First-principles data

DFT-r2SCAN gives the (001) facet of GaZr₃O (No. 63) a surface energy γ of 2.02 J/m².
DFT-r2SCAN gives the neutral point defect Vac_Ga in Ga₉Ag₂Ca₃ (No. 59) a change in total cell magnetization due to one vacancy of 0.00 Bohr magnetons.
the study of a defect in HSE06 (with r2SCAN+rVV10's lattice and size correction) predicts that V on S's site in AuSO4 (Pbca) has a donor level below the CBM (HSE06) of 1.96 eV, an EA − E_VBM of the defect (HSE06) of 1.46 eV and a min(ET − EV, EC − ET) for the deepest defect level in HSE06 of 1.46 eV.
the study of a defect in HSE06 (with r2SCAN's lattice and size correction) gives vanadium replacing Hf in m-HfO₂ a donor level below the CBM (HSE06) of 4.25 eV, an EA − E_VBM of the defect (HSE06) of 2.30 eV and a min(ET − EV, EC − ET) for the deepest defect level in HSE06 of 2.30 eV.
r2SCAN+rVV10 predicts that the (100) facet of Bi₃Pt₂Sb (No. 4) has a surface energy γ of 0.81 J/m².
HSE06 (on a learned potential's structures, which DFT didn't relax again where its forces were small, with any size correction from that potential's own relaxations, and in HSE06's lattice) gives geikielite (MgTiO3) (R-3) (remark: here with no correction for the supercell's size) a HSE06 migration energy for vacancy-mediated O diffusion along the most favorable pathway of 0.75 eV.
r2SCANh gives Ag18In9Al8BO36 (P-3m1) a net magnetization of 0.00 μB/atom.
r2SCAN+rVV10 gives Ca2Ni3Rh (R-3m) a density of 6.44 g/cm^3, a decomposition energy ΔEd (compound minus competing phases) of -9 meV per atom, a cohesive energy Ec of 4.39 eV per atom and a total DOS at the Fermi energy of 0.52 per eV per atom.